Computed values

Task: estimate the MACE-MPA-0 (machine-learned potential) result for LiAuH2 (R-3m) (-3% uniaxial strain along [11-20]).
Answer: softest optical mode frequency at q = 0 (negative if unstable) 215.2 1/cm

Q: What does r2SCAN+D3(BJ) give for BeZnI3Br (P1)?
A: The softest optical mode frequency at q = 0 (negative if unstable) is 41.27 1/cm.

Q: What does r²SCAN give for InGa4BAs6 (P3m1)?
A: The softest optical mode frequency at q = 0 (negative if unstable) is 36.96 1/cm.

Task: estimate the PET-OMat-S (machine-learned potential) result for TiSiCSn (R3m).
Answer: softest optical mode frequency at q = 0 (negative if unstable) 73.32 1/cm